Crystal	Space group	System	Method	Lowest ω_opt(Γ) (< 0 if imaginary) [1/cm]
Rb5AgSe3	P-62m	-	PET-MAD-S 1.6 (machine-learned potential)	14.84
HgCdSeTe	#25	-	PET-OMAD-S (machine-learned potential)	19.98
TiSiC2	#160	-	r2SCAN meta-GGA	178.4
Zn2CdTe3	Cmc21	-	Stillinger-Weber (force field)	56.99
Sr2FeH6	#225	-	DFT (PBEsol)	140.5
Na2PbO2 (sodium plumbite)	#15	-	MACE-MPA-0 (machine-learned potential)	-90.55
Lu2ScAlO6	P4/mmm	-	SevenNet-0 (machine-learned potential)	-262.1
CuAu-I ordered InGaAs2	-	under uniaxial strain of +2% in the [110] direction	PET-OMat-S (machine-learned potential)	56.11
Si2GeSn	#156	-	PET-OMAD-S (machine-learned potential)	58.28
Ge3Si5	#38	ε_biax = +4.5% in the (001) plane	DFT (PBEsol)	77.68
InAlSb2	#156	ε_biax = -1.2% in the (0001) plane	SevenNet-0 (machine-learned potential)	43.50
Sc2BiAlO6	#146	-	MACE-MPA-0+D3(BJ) (machine-learned potential)	110.6
TiW	#65	-3% (001) biaxial strain, out-of-plane dimension fixed	DFT (PBEsol)	163.3
HfAlCSi	R3m	-	PET-OMat-S (machine-learned potential)	134.6
LiAg2Al	#123	ε_biax = +0.5% in the (001) plane	BLYP	69.05
TiNiAl2	#139	under uniaxial strain of +3% in the [001] direction	MACE-MPA-0 (machine-learned potential)	144.3
NbMo2CN2	#187	-	PET-OMAD-S (machine-learned potential)	162.5
La6AlSn	#123	-	DFT (PBE)	51.61
NbSe2 (niobium diselenide)	-	2D form	PET-MAD-S 1.6 (machine-learned potential)	137.2
SnSi7	#6	ε_biax = -0.75% in the (100) plane	PET-OMat-S (machine-learned potential)	55.23
B2 RuAl	Pm-3m	+2.4% biaxial strain in the (001) plane, other dimensions held	DFT (PBE)	274.6
CoCuSi2	#26	-	DFT (PBEsol)	153.7
Ta2Mo2O11	#166	at 2 GPa	PBE+D3(BJ)	-28.07
SiC (silicon carbide)	#194	under uniaxial strain of +1% in the [11-20] direction	DFT (PBE)	138.3
Ba2PbBi2	#36	-	PET-OMat-S (machine-learned potential)	26.80
MgCdZn2O4	#160	-	SevenNet-0 (machine-learned potential)	47.21
Cd2SSe	#156	under uniaxial strain of -0.75% in the [0001] direction	DFT (PBE)	35.00
CuAlTe2	P3m1	-1% biaxial strain in the (0001) plane	DFT (PBEsol)	33.91
MoSiC2	#160	-	PET-OMat-S (machine-learned potential)	141.8
beta-tin Ge	I41/amd	-	GFN1-xTB (tight binding)	69.68
In2PSb	#115	sheared by +1.2% between the [100] and [001] axes	DFT (PBEsol)	43.85
ScPb2TaO6	#25	-	MACE-MPA-0 (machine-learned potential)	-75.49